formula; space group; case; functional; remark; result
bilayer of a-Al₂O₃ on top of a-InGaZn₄O₇; -; "O atom (bonded to 1 H at 0.98 Å and 3 Zn at 2.00 to 2.09 Å; bonded to the added H; 5.3 Å into the amorphous InGaZn4O7 from the interface) at Sn on Zn's site with added H (charge +3; 3.3 Å into the amorphous InGaZn4O7 from the interface) in a stack"; HSE06 ΔSCF; "atoms' shifts narrowly missed their lab check; one small model of the interface"; core-level O 1s binding-energy shift (relative to the same atom without the defect) 2.46 eV
Si(001) with an overlayer of Al₂O₃; -; "O atom (bonded to 1 Si at 1.63 Å and 1 Al at 1.73 Å with an angle of 161°; 3.3 Å from the defect's centre; 1.2 Å into the amorphous Al2O3 from the interface) at a Si dangling bond (backed by three Si) (charge -1; 0.2 Å into the Si from the interface) in a stack"; HSE06 ΔSCF; "atoms' shifts narrowly missed their lab check; one small model of the interface"; core-level O 1s binding-energy shift (relative to the mean line inside the amorphous Al2O3 without the defect) -1.59 eV
SiO₂/Si(001) stack (structure 2); -; "O atom (bonded to 2 Si at 1.62 to 1.64 Å with an angle of 130°; 2.6 Å from the defect's centre; 0.2 Å into the Si from the interface) at interstitial H (charge 0; spin moment 1 μB; 1.9 Å into the Si from the interface) in a stack"; HSE06 ΔSCF; "atoms' shifts narrowly missed their lab check; one small model of the interface; the mean of any spin-split line"; core-level O 1s binding-energy shift (relative to the same atom without the defect) -0.11 eV
α-cristobalite SiO₂(101) surface with 4.9 single silanol groups per nm²; -; "O atom (in C6H14O3V; bonded to V; accepting an H bond from O) of the adsorbed product of the step O-H* + VO(OiPr)3 → O-VO(OiPr)2* + iPrOH, surface coverage 0.61 nm⁻²"; HSE06 ΔSCF on r2SCAN+rVV10 geometries; "not checked against measurements; the product may have lower forms"; core-level O 1s binding-energy shift (relative to O bonded to V in gaseous VO(OiPr)3) 0.48 eV
α-OSn; P4/nmm; tin–oxygen divacancy, charge 0, atom: O with 3 Sn at 2.09 to 2.13 Å, 2.5 Å from the defect; PBEsol ΔSCF on r2SCAN geometries; such values missed their lab check; core-level O 1s binding-energy shift (relative to the perfect crystal) -0.36 eV
amorphous In-Ga-Zn-O (In:Ga:Zn = 2:1:1); -; O atom (neighbours Ga at 1.87 Å (which has 5 O), Ga at 1.89 Å (4 O), In at 2.12 Å (5 O)), defect-free, melt-quenched sample 2; HSE06 ΔSCF on r2SCAN geometries; "not checked against measurements; a learned potential made the glass"; core-level O 1s binding-energy shift (relative to its element's mean in the defect-free film) 0.27 eV
a-InZnO (In:Zn = 1:3); -; "O atom (neighbours Zn at 1.87 Å (which has 3 O), Zn at 2.00 Å (5 O), Zn at 2.01 Å (4 O), In at 2.26 Å (6 O); 3.16 Å from the defect) at an O vacancy (charge 0; the missing O was bonded to 1 In and 3 Zn; nearest metals Zn at 1.7 Å, Zn at 1.8 Å, In at 2.0 Å, Zn at 2.4 Å and In at 3.3 Å)"; HSE06 ΔSCF on r2SCAN geometries; "not checked against measurements; a learned potential made the glass"; core-level O 1s binding-energy shift (relative to its element's mean in the defect-free film) 0.05 eV
amorphous In-Ga-Zn-O (In:Ga:Zn = 2:2:1); -; "O atom (neighbours Ga at 1.84 Å (which has 4 O), Zn at 1.88 Å (4 O), In at 2.13 Å (5 O); 3.94 Å from the defect) at interstitial H (charge -1; as H on metal; nearest metals Zn at 1.7 Å, Ga at 1.7 Å, Ga at 3.1 Å, Ga at 3.4 Å and Zn at 3.5 Å)"; r2SCAN ΔSCF; "not checked against measurements; a learned potential made the glass; usually not the lowest form at this charge; without the cell's charged background, about 0.2 eV higher per unit of positive charge"; core-level O 1s binding-energy shift (relative to its element's mean in the defect-free film) -0.16 eV